| compound | symmetry | system | method | largest eigenvalue of the on-site force-constant matrix (all other atoms held fixed) [eV/Å²] | on-site force constant along the intermediate principal axis (all other atoms fixed) [eV/Å²] | self-force constant along the softest principal axis with the rest of the lattice frozen [eV/Å²] |
|---|---|---|---|---|---|---|
| cubic Y2O3 | Ia-3 | complex of a Ge-on-Y substitution and a N-on-O substitution, charge +3, C1 symmetry, atom: the defect's N, with 1 O, 1 Ge and 1 Y as neighbours | DFT (r2SCAN) | 33.1 | 17.4 | 2.39 |